SnHfZrSe6 in P3m1 | MGGAC | CBM effective mass: 0.52 mₑ
ZnFe3 in R-3m, no spin | optB86b-vdW | calculated VBM–CBM gap: 0.00 eV
CuIr3Ti2Si4 in P-4m2 | PBEsol | second-order elastic constant C33: 345.7 GPa | second-order elastic constant C44: 43.84 GPa | Voigt-Reuss-Hill Poisson ratio ν_VRH: 0.410
RhThP in F-43m | r2SCAN+SOC | CBM effective mass: 0.33 mₑ
BeCd2SSe2 in Cm | PBEsol | formation enthalpy: -0.66 eV per atom
xenon difluoride in I4/mmm | rVV10 | formation enthalpy: -0.69 eV per atom; vs measured: formation enthalpy = -163 kJ/mol (solid, 298 K)
Al2In2STe3 in P3m1, on the lattice of In2Ga2STe3 | HSE06+D3(BJ) | calculated lowest direct band-gap energy E_dir: 1.139 eV
CuRu4 in Immm, -2.4% biaxial strain in the (001) plane | r2SCAN | density of electronic states g(E) within roughly 0.2 eV on either side of the Fermi level: 0.945 states/eV per atom | strain energy: 29.36 meV atom⁻¹ | mean biaxial stress (tension positive): -15.06 GPa
BaAuP in P-6m2 | PET-OMat-S (machine-learned potential) | B0: 62 GPa
KCNS in Pbcm, +2% uniaxial strain along [100] | LDA | strain energy: 0.644 meV atom⁻¹ | uniaxial stress σ (positive in tension): 0.572 GPa
MnAu6Ag2 in C2/m, -1.2% biaxial strain in the (100) plane | PET-OMat-S (machine-learned potential) | cell volume per atom: 17.4 A^3/atom
AgTi2 in Cmmm | PBEsol | density of electronic states g(E) within roughly 0.4 eV on either side of the Fermi level: 1.517 states/eV per atom | spin polarization around the Fermi energy: 4.16 % | largest single-site spin moment (m_max): 0.417 μB | energy relative to the I4/mmm ordering: 156.6 meV atom⁻¹
AgMn2Hf3 in P4/mmm | LDA | formation enthalpy: -0.16 eV per atom
InRhFeHf in F-43m, on the lattice of HfFeRhAl | r2SCAN | net magnetic moment μ: 0.01 μB/atom
Al5CoPt4 in P4/mmm | r2SCAN | calculated VBM–CBM gap: 0.00 eV
Ni2AgSn in Ama2, at 4 GPa | PBEsol | density of electronic states g(E) within roughly 0.2 eV on either side of the Fermi level: 0.617 states/eV per atom
phosphorus trifluoride in P6_3, at 3 GPa | DD-r2SCANH | calculated VBM–CBM gap: 10.25 eV
Al2Cd3S5Se in R3 | HSE06 | cell volume per atom: 25.0 A^3/atom
Al3GaInSb5 in R3m, -1.5% biaxial strain in the (0001) plane | r2SCAN | cell volume per atom: 29.8 A^3/atom
Ca2MnS3 in C2/m, at 6 GPa | r2SCAN (remark: doubtful) | harmonic mean of the directional hole effective masses: 0.969 mₑ
GdOH in R-3m, -1.5% biaxial strain in the (0001) plane | HSE06 | calculated VBM–CBM gap: 3.52 eV
CuIn4O7 in C2/m, at 16 GPa | r2SCAN | calculated VBM–CBM gap: 0.00 eV
Sn2PbBi2 in I4/mmm | OFR2 | calculated VBM–CBM gap: 0.00 eV
Al2ZnCuY in I4mm | PET-OMat-S (machine-learned potential) (remark: without LO-TO splitting) | highest-frequency Γ mode without LO–TO splitting: 304 1/cm
Al8Fe4Hf in I4/mmm, at 2.5 GPa | LDA | density of electronic states g(E) within roughly 0.4 eV on either side of the Fermi level: 0.569 states/eV per atom | spin polarization around the Fermi energy: -8.13 % | largest single-site spin moment (m_max): 1.093 μB | magnetocrystalline anisotropy energy (MAE, easy axis positive): -0.125 meV atom⁻¹ | MAE per unit volume (positive for easy-axis anisotropy): -1.541 MJ/m³ | orbital magnetic moment of the most magnetic element: 0.028 μB
C10H4F2O2Te in Pnma | SevenNet-0 (machine-learned potential) (remark: doubtful: it includes the strain energy of another functional's geometry) | formation enthalpy: -0.26 eV per atom
RhZnF6 in P3 | SevenNet-0 (machine-learned potential) | energy relative to the R-3 ordering: 42.30 meV atom⁻¹
InCa in Pm-3m, on the lattice of CaLi | PBEsol (remark: doubtful) | Voigt-Reuss-Hill Poisson ratio ν_VRH: 0.225
Cu7Cr in Fm-3m | MACE-MPA-0 (machine-learned potential) | polycrystalline P-wave velocity: 4.717 km s⁻¹ | S-wave velocity of the polycrystalline material: 2.300 km s⁻¹ | Debye temperature from elastic constants: 331.8 K
Pb2Mn2Ba in I4/mmm | r2SCAN | net magnetic moment μ: 0.00 μB/atom
CoNi5 in P4/mmm, +0.5% biaxial strain in the (001) plane | HSE06 | calculated VBM–CBM gap: 0.00 eV
ZrPt3O in Pm-3m | MACE-MPA-0 (machine-learned potential) | formation enthalpy: -0.19 eV per atom